Within PBEsol ΔSCF on r2SCAN+rVV10 geometries, a Ti atom (in C4H13N2OTi; bonded to O and 2 N, and to O of the surface) of the adsorbed product of the step O-Ti(NMe2)3* + OH → O-Ti(NMe2)2(OH)* + NMe2 (earlier: Ti(NMe2)4 binds at O-H and loses NMe2 as HNMe2) on hydroxylated anatase TiO2(001), with 4.7 terminal OH per nm² (coverage 0.78 per nm²) (remark: its lab check passed, but had no case like this; the real surface's full reconstruction is left out; its calibration, in a metal, may not carry over; the product may have lower forms; less sure for a transition metal in a compound) is found to have a core-level Ti 2p3/2 binding energy (from the vacuum level of the adsorbate-free surface, calibrated to one measured line) of 461.17 eV.
A Ti atom (in C6H18N3Ti; bonded to 3 N, and to 3 N of the surface) of the adsorbed product of the step N-Ti(NEtMe)3* + NH3 → N-Ti(NH2)(NEtMe)2* + HNEtMe (earlier: Ti(NEtMe)4 binds at N-H and loses NEtMe as HNEtMe) on TiN(111), with a full layer of NH in the places of the next N (coverage 1.08 per nm²) was studied in RPBE ΔSCF on r2SCAN+rVV10 geometries (remark: its lab check passed, but had no case like this; an idealized termination; its calibration, in a metal, may not carry over; the product may have lower forms; less sure for a transition metal in a compound), where its core-level Ti 2p3/2 binding energy (from the Fermi level, calibrated to one measured line) equals 455.67 eV.